the reaction IrCp(CO)2* → Ir(cyclo[CCHCHCHCH])(CO)2* + H* on Al/Ir-terminated IrAl(110) was studied in rev-vdW-DF2, where its length of the breaking C-H bond in the transition state equals 1.33 angstrom, its magnitude of the imaginary frequency at the transition state in the rigid-slab approximation equals 323 cm⁻¹, its Bader charge on the adsorbate in the transition state (net) equals -0.77 e and its zero-point energy correction to the forward activation energy equals -0.17 eV.
Within r2SCAN+rVV10//rev-vdW-DF2, solid Ga(C14H26N3)(Me)2 (C14H26N3 has SMILES CC(C)(C)NCc1ccc(CNC(C)(C)C)[n-]1) (molecular crystal, space group P-1, 2 formula units per primitive cell, hypothetical packing copied from the Al analogue) (remark: the same calculation in rev-vdW-DF2 missed its lab check on differences between like compounds) is found to have a ΔE$_{sub}$ (static, no vibrations) of 141.7 kJ mol⁻¹ and a Δ$_{sub}$H at 298 K (approximated by static Δ$_{sub}$E − 2RT) of 136.7 kJ mol⁻¹.
Within r2SCAN meta-GGA, a free-standing 5.01 nm thick (100) film of Cu (Fm-3m) (28 atomic layers, 300 K, current along [001]) (remark: not checked against measurements) is found to have a Sharvin conductance per unit width of 70.4 G₀/nm, a ballistic conductance per unit area of 1.09 ×10¹⁵ S/m², a ballistic G/A as a fraction of the bulk value of 0.984 and a conductivity normalised by its bulk value at the same constant τ of 0.965.
iPrOH adsorbed on amorphous Si2N2O with 1.7 NH2, 3.4 OH and 3.4 NH per nm² (coverage 0.85 per nm², intact) was studied in RPBE-D3//r2SCAN+rVV10 (remark: not checked against measurements; one small patch, and a learned potential made the glass; the surface is metastable, as it has a lower form), where its E$_{ads}$ (negative for stable adsorption) equals -0.87 eV.
An inhibitor layer of trimethylamine (bound by NMe3 → NMe3*) on a-HfO$_{2}$ (6.7 OH/nm²) (1.19 nm² cell) was studied in optB88-vdW//r2SCAN+rVV10 (remark: r2SCAN+rVV10 missed its lab check on layers' densities and losses; one more molecule would fit; one patch of a glass that a learned potential made; this layer may not form), where its saturation coverage, until sites run out or further molecules gain over 0.5 eV less than the first equals 2.5 molecules per nm².
ZrNiGa (P-62m, #189) (r2SCAN structure) was studied in DFT (PBEsol), where its ballistic conductance per unit area across the (0001) plane equals 0.570 ×10¹⁵ S/m², its ballistic conductance per unit area across the (10-10) plane equals 0.102 ×10¹⁵ S/m², its ballistic conductance per unit area across the (11-20) plane equals 0.103 ×10¹⁵ S/m² and its ballistic conductance per unit area across the (10-11) plane equals 0.494 ×10¹⁵ S/m².
The reaction Si (adatom) + In (top layer) → Si (top layer) + In (adatom) (incorporation of an adatom) on unpassivated clean InN(11-20) surface (1.40 nm² cell) was studied in r2SCAN+rVV10 (remark: includes a rearrangement of the surface), where its Bader charge of the Si atom (in the top layer) equals 2.97 e.
Within r2SCAN+rVV10, the etch step (*N)2(*NH)SiF + SF4(g) → (*N)2SiF2 + *NH(SF3) (SF4 breaking the Si-N back bond (to *NH)) on β-Si$_{3}$N$_{4}$(0001) with 6.0 × 10^14 cm⁻² NH$_{2}$ and 6.0 × 10^14 cm⁻² NH (1.50 nm² cell) is found to have a Si-F distance of the newly formed bond in the product of 1.67 angstrom and a N-S distance of the newly formed bond in the product of 1.61 angstrom.
the Sr–Cs pair (neutral atoms, isolated) (lowest electronic state found) was studied in scalar-relativistic r2SCAN, where its ΔE from the lowest to the next-lowest electronic configuration found at R = 0.35 Å equals 0.87 eV, its ΔE from the lowest to the next-lowest electronic configuration found at R = 0.4 Å equals 0.22 eV, its ΔE from the lowest to the next-lowest electronic configuration found at R = 0.6 Å equals 0.92 eV, its ΔE from the lowest to the next-lowest electronic configuration found at R = 0.7 Å equals 0.95 eV, its ΔE from the lowest to the next-lowest electronic configuration found at R = 1 Å equals 0.81 eV and its ΔE from the lowest to the next-lowest electronic configuration found at R = 1.1 Å equals 0.62 eV.
An O atom (bonded to 2 Ga and 2 Zn; 2.79 Å from the defect) at interstitial H (charge -1; as H on metal; nearest metals Zn at 1.6 Å, Ga at 2.4 Å, Zn at 2.8 Å, Zn at 2.9 Å and Zn at 3.0 Å) in a-InGaZnO (In:Ga:Zn = 1:3:6) was studied in HSE06 on r2SCAN geometries (remark: such values missed their lab check; a learned potential made the glass; usually not the lowest form at this charge), where its ¹⁷O quadrupole coupling constant (C_Q) equals -2.80 MHz.
polar orthorhombic (Pca21) HfO2 with Yb on 18.8% of the cation sites and compensating vacancies on 4.69% of the O sites (stress-free, one quasi-random Hf26Yb6O61 cell) was studied in r2SCAN+rVV10 (remark: the polar phase is strongly distorted; a more distorted form of the stress-free polar phase is lower), where its V per cation equals 33.74 Å³ and its mean displacement of the anions along the polar axis from the cubic fluorite positions equals 0.171 angstrom.
Within DFT (PBEsol), diffusion of Nb-site Mo via Nb vacancies in Nb (path: the lowest for long-range travel) (remark: this method makes the host too soft in shear; a rival form or path lies close; an unconfirmed saddle; this method missed its lab check) is found to have an activation energy for migration under hydrostatic strain, volume change -1.5% of 1.137 eV, an activation energy for migration under hydrostatic strain, volume change +1.5% of 1.132 eV, a diffusion barrier with -2% equibiaxial strain applied in the (110) plane (most favourable orientation) of 1.041 eV, a diffusion barrier with +2% equibiaxial strain applied in the (110) plane (most favourable orientation) of 1.062 eV, a migration energy at -1% strain under uniaxial stress along [100], most favorable orientation of 1.123 eV and a migration energy at +1% strain under uniaxial stress along [100], most favorable orientation of 1.121 eV.
Within r2SCAN on r2SCAN+rVV10 geometries, a surface Ti atom (bonded to 7 Si, and to O of the adsorbate; level with the adsorbate-free surface's top heavy atom; one of 2 alike) beside reacted H2O2 (split into OH (on Ti) and OH (on Si and Ti)) on bare C54-TiSi2(001) (coverage 0.64 per nm²) (remark: the thin slab distorts; the surface is metastable, as it has a lower form; other products may be lower) is found to have a Ti Bader charge (ground state) of 1.35 e, a Bader charge on Ti in the core-hole state, including the charge of the hole of 0.95 e and a range of initial-state Ti 2p3/2 core-level shifts among like atoms (max − min) of 0.09 eV.
An In atom (bonded to 5 O; to 6 O without the defect; 2.62 Å from the defect) at an O vacancy holding one H (charge +1; as H on metal; the missing O was bonded to 3 In and 1 Zn; nearest metals Zn at 1.9 Å, In at 2.2 Å, In at 2.4 Å, In at 2.6 Å and In at 3.5 Å) in a-InGaZnO (In:Ga:Zn = 2:1:1) was studied in r2SCAN meta-GGA (remark: such values missed their lab check, which had only other elements; a learned potential made the glass), where its ¹¹⁵In NQCC (C_Q) equals 265 MHz and its EFG asymmetry parameter η equals 0.68.
Within B2GP-PLYP-D3(BJ)//ωB97X-D3(BJ), the gas-phase dissociative ionization e⁻ + SiEtCl → SiCl + C2H5⁺ + 2 e⁻ (remark: not checked against measurements) is found to have a thermochemical onset at 0 K of 10.97 eV.
Within LAK + Boltzmann transport, Pmmn Cu3Al(100) with 16.3 O atoms per nm², deposited at random and annealed (mean of 2 samples, 92 Å² surface cell, with the a axis shorter than b) (remark: the same calculation in r2SCAN missed its lab check on pure metals) is found to have a 1 - p (0 for a specular surface) of 0.771, a Δρ·d per surface, thick-film limit, averaged over current directions of 13.61 μΩ cm nm, a (ρ − ρ$_{bulk}$)·d per surface of a thick film, current parallel to [001] of 13.01 μΩ cm nm and a (ρ − ρ$_{bulk}$)·d per surface of a thick film, current parallel to [010] of 14.22 μΩ cm nm.
Within r2SCAN+rVV10, the reaction O-H* + O-ZnEt* → (O)2Zn* + C2H6 (later ligand exchange; following O-H* + ZnEt2 → O-ZnEt* + C2H6; the grafted Zn is bonded to two O of the surface) on a-InGaZnO$_{4}$ with 6.9 OH/nm² (1.16 nm² cell) (remark: may be largely strain; one patch of a glass that a learned potential made) is found to have a zero-point vibrational energy (ZPVE) correction to the reaction energy for forming the separated products of -0.02 eV.
Within B3LYP-D4/C-PCM with no outer waters, [SiO$_{2}$(C$_{6}$H$_{5}$O)(OH)]2- in aqueous media (tetrahedral, singlet, ligand bound by 1 phenolic O; ligand, in any protonation state: phenolate) is found to have an O–H bond length of the H with the most positive partial charge of 0.968 angstrom, a zero-point energy of 302.9 kJ mol⁻¹ and a co-ordination number of the silicon centre of 4.
gaseous Zr(CF3)Cl3⁺ (doublet, rearranged, cation of: trichloro(trifluoromethyl)zirconium) was studied in ωB97X-D3(BJ), where its q$_{Hirshfeld}$(Zr) equals 0.81 e, its Hirshfeld charge q(Cl) per atom equals -0.06 e, its Zr Hirshfeld spin population equals 0.01 and its Hirshfeld spin on each Cl equals 0.00.
Within r2SCAN-D4//PBE0-D3(BJ), the gas-phase reaction SiCl3(OH) → SiCl2(OH) + Cl is found to have a bond dissociation enthalpy at 298 K of 454.3 kJ mol⁻¹.
gaseous GeH2(OMe)⁺ (singlet, cation of: dihydrido(methoxo)germanium) was studied in ωB97X-D3(BJ), where its germanium–hydrogen distance (centre to ligand) equals 1.519 angstrom, its Ge–O distance equals 1.685 angstrom, its angle between two Ge–H bonds equals 129 degrees, its minimum H-Ge-O angle equals 113 degrees and its largest ∠H–Ge–O equals 118 degrees.
Within r2SCAN+rVV10, Al–Sc co-doped polar o-phase HfO$_{2}$ (Pca2_1) with Al on 6.25% and Sc on 6.25% of cation sites, compensated by vacancies on 3.12% of O sites (stress-free, one quasi-random Hf28Al2Sc2O62 cell, uniform polarization reversal through the tetragonal structure) (remark: the tetragonal structure is distorted) is found to have an average anion displacement relative to the cations of 0.445 angstrom and an average effective charge carried by an anion during switching of -1.96 e.
the singly charged H$_{2}$PO$_{2}$ anion in the aqueous phase (singlet; ligand, in any protonation state: hypophosphite) was studied in ωB97M-V/SMD//B3LYP-D4 with 12 explicit outer waters, where its average total IAO charge on the outer-sphere water molecules equals -0.40 e.
Within scalar-relativistic r2SCAN, the Ar–Cr pair (neutral atoms, isolated) (lowest electronic state found) is found to have an E(HOMO) at a distance of 1.1 Å of -4.68 eV, an E(HOMO) at a distance of 1.2 Å of -4.53 eV, an E(HOMO) at a distance of 1.3 Å of -4.17 eV, an E(HOMO) at a distance of 1.4 Å of -3.84 eV, an E(HOMO) at a distance of 1.5 Å of -3.60 eV and an E(HOMO) at a distance of 1.6 Å of -3.46 eV.
Within HSE06 hybrid DFT, the C$_{\mathrm{Si}}$-F$_{\mathrm{i}}$ associate in Si (charge 0, spin 1/2, about Cs symmetry, nucleus: Si with 1 F at 1.75 Å and 3 Si at 2.33 Å, 3.54 Å from the atom with the most spin) (remark: this charge is never the stable one; probably depends on the cell's size) is found to have a net unpaired spin inside the atomic Voronoi polyhedron of 0.009 electrons, a s contribution to the site's PAW-sphere spin magnetisation of 0.002 electrons and a p-orbital spin population in the atom's PAW sphere of 0.003 electrons.
the gas-phase electron–CF$_{3}$O collision process yielding the COF$_{2}$⁺ fragment ion, a neutral F atom and 2 free electrons (parent molecule: trifluoromethoxy radical) was studied in PBE0-D3(BJ)//ωB97X-D3(BJ) (remark: not checked against measurements), where its thermochemical onset at 0 K equals 13.84 eV.
The reaction AlMe2(OiPr) → AlMe(OiPr)* + Me* (AlMe2(OiPr) = isopropoxodimethylaluminium) at a full inhibitor layer of (dimethylamino)trimethylsilane (bound by SiMe3(NMe2) → SiC5H14N* + ½ H2; 1.9 per nm²), less one molecule per cell, on Ru (0001), bare (1.57 nm² cell) was studied in r2SCAN+rVV10 (remark: an unconfirmed saddle), where its partial charge of the reacting Ru atom at the transition state from Bader analysis equals -0.04 e, its partial charge of the reacting Al atom at the transition state from Bader analysis equals 2.18 e and its partial charge of the reacting C atom at the transition state from Bader analysis equals -0.41 e.
Within DFT-LDA, (In, Y)-codoped w-AlN with In on 12.5% and Y on 12.5% of cation sites (stress-free, one quasi-random Al36In6Y6N48 cell, single domain) (remark: not checked against measurements) is found to have an e33 of 1.81 C/m², an e31 of -0.75 C/m², an e15 of -0.44 C/m² and a substrate-clamped piezoelectric coefficient (e$_{31}$,f) of -1.51 C/m².
Within HSE06 hybrid DFT, the N$_{\mathrm{O}}$-H$_{\mathrm{i}}$ associate in cubic In$_{2}$O$_{3}$ (charge +1, spin 1/2, about C1 symmetry, nucleus: In with 5 O at 2.09 to 2.20 Å and 1 N at 2.55 Å, 2.55 Å from the atom with the most spin) (remark: this charge is never the stable one; the isotropic part lacks core polarization) is found to have a ¹¹⁵In isotropic hyperfine constant of -194 MHz and a ¹¹⁵In anisotropic HF coupling A$_{aniso}$ (A∥ = A$_{iso}$ + 2A_aniso) of 11.6 MHz.
a free-standing α-PbO$_{2}$-type (Pbcn) SnO$_{2}$(110) slab with 4 cation layers (indexed on a 4.7 × 5.7 × 5.2 Å cell, bare) was studied in r2SCAN+rVV10 (remark: not checked against measurements), where its diagonal component of the surface stress tensor along the 5.23 Å cell edge (tension positive) equals -1.86 N/m, its surface stress in the in-plane direction orthogonal to the 5.23 Å edge of the surface cell (positive values tensile) equals -1.11 N/m and its magnitude of the shear component of the surface stress along the 5.23 Å axis equals 0.00 N/m.
the gas-phase dissociative ionization e⁻ + GaMeI2 → GaMeI + I⁺ + 2 e⁻ was studied in B2GP-PLYP-D3(BJ)//ωB97X-D3(BJ) (remark: not checked against measurements), where its thermochemical onset at 0 K equals 13.39 eV.
Within scalar-relativistic MP2, an isolated pair of neutral He and Tl atoms (lowest electronic state found, relative to the separate atoms) (remark: not checked against measurements; lacks spin-orbit coupling, which matters here) is found to have a V(r = 1.2 Å) of 12.35 eV, a V(r = 1.3 Å) of 8.459 eV, a V(r = 1.4 Å) of 5.865 eV, a V(r = 1.5 Å) of 4.107 eV, a V(r = 1.6 Å) of 2.896 eV and a V(r = 1.8 Å) of 1.455 eV.